Task: estimate the HSE06 hybrid DFT result for the (10-11) surface of rhombohedral Sr3CaRhO6 (space group R-3c, No. 167) (terminated by Sr over O, from the bulk band edges).
Answer: ionization energy 4.8 eV

Task: estimate the HSE06 hybrid DFT result for La on Hf's site next to Sr on Hf's site in HfZrO4 (space group Pc) (an ordered alloy) (remark: the host may rearrange around La_Hf–Sr_Hf(-1)).
Answer: transition level above valence band (0/-1) 0.96 eV, transition level below conduction band (0/-1) 4.62 eV, transition level above valence band (-1/-3) 1.39 eV and transition level below conduction band (-1/-3) 4.19 eV

Task: estimate the r2SCAN meta-GGA result for the (0001) surface of rhombohedral PdHfF6 (space group R-3, No. 148) (terminated by half a layer of Pd over 3 F, from the bulk band edges).
Answer: electron affinity 5.7 eV

Task: estimate the HSE06 hybrid DFT result for interstitial O in Bi3Al5O12 (space group Ia-3d).
Answer: transition level above valence band (0/-2) 1.40 eV and transition level below conduction band (0/-2) 2.96 eV

Task: estimate the r2SCAN with HSE06 band edges result for the Si vacancy in 10H-SiC (space group P3m1, No. 156) (Wyck. 1b, frac. coords. 1/3 2/3 0.1).
Answer: emission width at 300 K (electron capture at charge +2) 0.44 eV

Q: What does r2SCAN meta-GGA give for the (111) surface of half-Heusler ZrCoBi (terminated by Zr over Co)?
A: The work function is 3.4 eV.

Task: estimate the r2SCAN+rVV10 with HSE06 band edges result for substitutional O on the N site in beta-ZrNBr.
Answer: transition level below conduction band (+1/0) 0.10 eV

Task: estimate the r2SCAN with HSE06 band edges result for substitutional Zr on the Tb site in zircon-type TbPO4 (optimal growth conditions for forming the defect).
Answer: formation energy with Fermi level in mid gap 0.37 eV

Q: What does HSE06 hybrid DFT give for substitutional S on the N site paired with substitutional Zn on the Al site in wurtzite AlN?
A: The binding energy (positive if they attract) (S_N(+1) + Zn_Al(0) → S_N–Zn_Al(+1)) is 0.45 eV and the binding energy (positive if they attract) (S_N(+1) + Zn_Al(-1) → S_N–Zn_Al(0)) is 1.02 eV.

Q: What does r2SCAN meta-GGA give for the (100) surface of triclinic KTi2H2F11 (space group P-1, No. 2) (terminated by 2 F over F)?
A: The calculated gap at face is 5.18 eV.

Q: What does HSE06 hybrid DFT give for substitutional Nb on the Hf site in monoclinic HfAs2O7 (space group P2_1/c, No. 14)?
A: The transition level above valence band (+1/0) is 4.02 eV, the transition level below conduction band (+1/0) is 2.23 eV, the transition level above valence band (0/-1) is 4.42 eV, the transition level below conduction band (0/-1) is 1.82 eV, the transition level above valence band (-1/-3) is 4.56 eV and the transition level below conduction band (-1/-3) is 1.68 eV.

Task: estimate the r2SCAN meta-GGA result for the (10-14) surface of rhombohedral HfZrN2 (space group R-3m, No. 166) (terminated by HfZrN2 over HfZrN2).
Answer: outer atoms move out from slab middle (N) 0.06 Å, outer atoms move out from slab middle (Zr) -0.12 Å and outer atoms move out from slab middle (Hf) -0.10 Å

Task: estimate the r2SCAN+U result for the (11-1) surface of monoclinic BaCrF6 (space group C2/m, No. 12) (terminated by 2 F over BaCrF2, from the bulk band edges).
Answer: ionization energy 8.1 eV

Task: estimate the r2SCAN+rVV10 with HSE06 band edges result for substitutional P on the Si site in monoclinic SiSeS (space group C2/m, No. 12).
Answer: emission width at 300 K (electron capture at charge +1) 0.38 eV

Q: What does r2SCAN+rVV10 give for the (110) surface of cubic Ba12Ga3O4 (space group Im-3, No. 204) (terminated by 2 Ba over Ba2Ga2O2)?
A: The work function is 2.1 eV.

Task: estimate the HSE06 hybrid DFT result for substitutional Mg on the Hf site paired with substitutional Ta on the Hf site in ferroelectric orthorhombic HfO2 (remark: some electrons of Mg_Hf–Ta_Hf(-5) may be the host's own; Mg_Hf–Ta_Hf(-5) may not be converged).
Answer: metastable transition level above valence band (-4/-5) 5.47 eV and metastable transition level below conduction band (-4/-5) 0.61 eV